Computed values

According to r²SCAN, a missing O atom with added S near the Al2O3-on-As-terminated-In0.5Ga0.5As(001) interface (depth 1.0 Å into a-Al2O3 above interface 1, the upper In0.5Ga0.5As(001) face with As termination) (remark: one site in one model; includes a wider rearrangement of the stack; not checked against measurements) has a passivation reaction energy (negative if exothermic) exchanging atoms with orthorhombic S8 (Fermi level at mid-gap of In0.5Ga0.5As) of -1.31 eV and a passivation reaction energy (negative if exothermic) from H2S, releasing H2 (Fermi level at mid-gap of In0.5Ga0.5As) of -1.03 eV.

At the HISS level, a dangling bond on a Si atom bonded to three O, with S added, near the interface of SiO2 on Si(110) (4.3 angstroms inside the SiO2 (amorphous) from interface 2) (remark: one site in one model; the site was built around H, so may be tight; a lower structure may be missing; not checked against measurements) shows a passivation reaction energy (negative if exothermic) exchanging atoms with orthorhombic S8 (Fermi level at mid-gap of Si) of -0.48 eV and a H2S-based passivation reaction energy with H2 by-product (negative if exothermic), Fermi energy at mid-gap of silicon of 0.02 eV.